Computed values

Task: estimate the DFT (LDA) result for Mn3B7O13Br in F-43c (spins parallel).
Answer: total magnetic moment per atom 0.62 μ_B/atom

Q: What does PBE+U give for Gd2Mn2O7 in Fd-3m?
A: The total magnetic moment per atom is 1.82 μ_B/atom.

Task: estimate the DFT (LDA) result for AlHgZr₂ in P4/mmm (remark: without LO-TO splitting).
Answer: highest phonon wavenumber at q = 0 (without LO–TO splitting) 326 cm⁻¹

Task: estimate the rVV10 result for Ne in Im3̄m (+3% biaxial strain in the (001) plane, other dimensions held).
Answer: effective mass of electrons 0.76 m0
As measured, unstrained Ne (solid, Fm-3m) has an electron mass of 0.5 m_e (from Wannier series of CH3I impurity, impurity exciton spectra).